Simulation summary

TbZr2Ru3 [P4/mmm] was studied in r2SCAN, where its average volume per atom equals 18.1 A^3/atom.